Calculated properties

Nb4Si2CN (space group P-3m1) was studied in DFT-PBEsol, where its volume equals 13.5 Å³ per atom.

Within DFT-PBEsol, Al2AsP (space group P-4m2) (1 + 1 superlattice) is found to have a density of 3.058 g/cm³, a mean distance to the nearest neighbour of 2.402 Å, a lattice constant a of 3.945 Å, a lattice constant c of 5.578 Å, a mean distance from P to its 4 nearest neighbours of 2.388 Å and a mean distance from As to its 4 nearest neighbours of 2.444 Å.